{"compound": "single adatom of Ti at a step of type A (square microfacet) on Hf(0001)", "method": "transition-state theory on r2SCAN+rVV10 with PBEsol's prefactor", "remark": "this method missed its lab check on barriers; the slab's magnetism may be an artefact", "k_edge per path for hopping along the step foot (T = 25 °C) [s⁻¹]": 370000, "k_edge per path for hopping along the step foot (T = 100 °C) [s⁻¹]": 1e+07, "k_edge per path for hopping along the step foot (T = 250 °C) [s⁻¹]": 4.3e+08, "k_edge per path for hopping along the step foot (T = 400 °C) [s⁻¹]": 3.4e+09}
{"compound": "single adatom of Ag at a step of type A (square microfacet) on Pd(111)", "method": "transition-state theory on RPBE with PBEsol's prefactor", "remark": "the same calculation in r2SCAN+rVV10 missed its lab check on barriers; the slab's magnetism may be an artefact", "k_edge per path for hopping along the step foot (T = 25 °C) [s⁻¹]": 2.2e+08, "k_edge per path for hopping along the step foot (T = 100 °C) [s⁻¹]": 1.5e+09, "k_edge per path for hopping along the step foot (T = 250 °C) [s⁻¹]": 1.3e+10, "k_edge per path for hopping along the step foot (T = 400 °C) [s⁻¹]": 4.3e+10}